First-principles data

## double perovskite NaLa2TaO6, biaxial ε∥ = -1.6%, (010) plane
r2SCAN results
lowest optical phonon at the zone centre (negative if imaginary): 65.31 cm⁻¹
mean electronic relative permittivity: 4.219
long-wavelength refractive index (mean over directions): 2.054

## stannite-type Cu2CdSiTe4
LDA results
lowest optical phonon at the zone centre (negative if imaginary): 39.94 cm⁻¹